DFT results

With r²SCAN, we obtain for triclinic CsBiO(SO4) in P-1 a net spin moment of 0.0 μ_B/atom.
Calculations on cubic W3Ru3C(110) in Fd-3m with r²SCAN yield a surface energy γ of 2.7 J/m^2.
Calculations on monoclinic La2BC(201) in C2/m with r²SCAN yield a surface energy γ of 0.9 J/m^2.
With r²SCAN, we obtain for C15 HfCo2 in Fd-3m a transport spin polarization (negative if minority spins dominate) of 54 %, a minimum plasma energy ħω_p over all directions of 3.25 eV, an ω_p (maximum over directions) of 3.25 eV, a ρλ product of 18.1 10⁻¹⁶ Ω m², a resistivity–mean free path product along the most favorable axis of 18.1 10⁻¹⁶ Ω m² and a ρλ along the worst axis of 18.1 10⁻¹⁶ Ω m².
With HSE, we obtain for monoclinic ordered Zr0.25Ti0.75O2 in C2/c a calculated band gap E_g of 4.0 eV.
Calculations on cubic PtSbTe in P2_13 with r²SCAN yield a ΔE_f of -0.4 eV atom⁻¹.
With a hydrogen-like model (on r2SCAN's band mass), we obtain for hydrogen in an interstitial position in triclinic CuTaS3 in P-1 (remark: a hydrogen-like estimate) a defect donor level below the conduction band edge of 0.00 eV and an energy separation between the deepest defect level and the nearest band edge of 0.00 eV.
Calculations on tetragonal MoB(114) in I4_1/amd (slab: large) with r²SCAN yield a r²SCAN adsorption energy of F of -1.89 eV.
Calculations on CaLaRh2Al4 in P21/m with GGA-PBEsol yield a ρ of 5.26 g cm⁻³, an E_hull (compound itself excluded from the hull) of 17 meV atom⁻¹ and an electronic density of states at the Fermi level N(E_F) of 0.39 per eV per atom.
Calculations on tetragonal BeSiP2 in I-42d with r2SCAN+rVV10 yield a ΔE_f of -0.5 eV atom⁻¹.
Calculations on orthorhombic Zr32BC24N7 in Pmmm with r²SCAN yield a G-modulus of 180 GPa and an elastic modulus (E) of 430 GPa.
With r2SCAN+U, we obtain for delta-Mn2GeO4 a ΔE_f of -2.0 eV atom⁻¹.
Calculations on TaPt3 in P63/mmc with r²SCAN yield a ΔE_f of -0.7 eV atom⁻¹.
With r²SCAN, we obtain for orthorhombic Tc5CoGe2 in Amm2 a G-modulus of 48 GPa and an elastic modulus (E) of 135 GPa.
With r2SCAN+U, we obtain for the (140) surface of TlFeO3 in Pnma a surface energy γ of 1.1 J/m^2.
With PBE0, we obtain for monoclinic Ca16BiSi7O31F in Cm an average volume per atom of 14 Å3/atom.
Calculations on tetragonal ThMn2B2C(114) in I4/mmm with r²SCAN yield a surface energy γ of 1.9 J/m^2.
With r²SCAN, we obtain for Y2Th3Pa2Ge2Si11 in Pm a ΔE_f of -0.6 eV atom⁻¹.
Calculations on triclinic ZrCl2 in P-1 with r2SCAN+rVV10 yield a G-modulus of 23 GPa and an elastic modulus (E) of 55 GPa.
With r²SCAN, we obtain for tetragonal FePd7(112) in I4/mmm a surface energy γ of 1.8 J/m^2.
Calculations on the (100) surface of Cu2BeSiTe4 in I-4 with r²SCAN yield a surface energy γ of 0.6 J/m^2.
Calculations on Ti2FeCo3GaGe in R3m with r²SCAN yield a ΔE_f of -0.4 eV atom⁻¹.
With r²SCAN, we obtain for rhombohedral Sr3MgZrO6 in R-3c a bulk elastic modulus of 100 GPa.
With r²SCAN, we obtain for tetragonal Ba5Sb2O2 in P4/mmm a bulk elastic modulus of 40 GPa.